First-principles data

We ran RPBE on CeSn3 (space group Pm-3m) and found that its Ce spin moment is 0.78 μ_B.

We ran vdW-DF-cx on Ce2O3 (space group P-3m1) and found that its Ce spin moment is 0.80 μ_B.

When CeCoIn5 (space group P4/mmm) is calculated with BLYP, the Ce spin moment is 0.90 μ_B and the Co spin moment is 0.33 μ_B.

We ran RPBE on tetragonal CeRu2Si2 (space group I4/mmm) and found that its Ce spin moment is 0.51 μ_B.